Calculated properties

At the PET-OMAD-S (machine-learned potential) level, NiPtSi$_2$ (No. 26) (ε_[010] = -3.6%, uniaxial) shows a strain energy per atom of 8.715 meV per atom and a σ (uniaxial, tension positive) of -5.858 GPa.
At the PBEsol level, Ni$_2$Pt$_3$Fe$_5$ (No. 123) (biaxially strained by -4.5% in the (100) plane) (remark: doubtful) shows a strain energy per atom of 75.38 meV per atom.
At the PET-OMat-S (machine-learned potential) level, a sheet of BiSb3Te6 (+1% biaxial strain in its plane) shows a strain energy per atom of 1.346 meV per atom and a mean normal membrane stress (tension positive) of 0.636 N/m.
At the rigid-ion Morse (force field) level, Cu2O (Pn-3m) (+1.2% biaxial strain in the (001) plane) shows a strain energy per atom of -0.304 meV per atom and a direction-averaged in-plane stress σ$_{ip}$ (positive for tension) of -0.322 GPa.
According to GFN1-xTB (tight binding), W2S3Se (Cm) (-1% uniaxial strain along [010]) has a strain energy per atom of 1.056 meV per atom and a σ (uniaxial, tension positive) of -1.991 GPa.
According to Stillinger-Weber (force field), a sheet of WMoS4 (+2.25% biaxial strain in its plane) has a strain energy per atom of 12.20 meV per atom and a mean normal membrane stress (tension positive) of 2.910 N/m.
According to MACE-MPA-0 (machine-learned potential), ordered Mg$_{1.5}$Zn$_{1.5}$Al$_2$N$_4$ (No. 5) (+3% uniaxial deformation along [010], cell otherwise fixed) has a strain energy per atom of 7.777 meV per atom and a σ (uniaxial, tension positive) of 6.953 GPa.
According to MACE-MPA-0 (machine-learned potential), Ni$_7$PdSi$_8$ (No. 6) (biaxially strained by -1% in the (010) plane) has a strain energy per atom of 0.974 meV per atom and a direction-averaged in-plane stress σ$_{ip}$ (positive for tension) of -1.223 GPa.